Calculated properties

| compound | system | functional | Rh-F bond length in the transition state (breaking bond) [angstrom] | rigid-slab imaginary frequency at the first-order saddle point, given as a positive number [cm⁻¹] | Q_ads^TS (Bader, net) [e] | ZPE correction to the forward barrier [eV] |
|---|---|---|---|---|---|---|
| the reaction RhF* → Rh* + F* on Rh(111) precovered with 11.9 Zn per nm² | 1.01 nm² cell | rev-vdW-DF2 | 2.76 | 58 | -0.94 | -0.01 |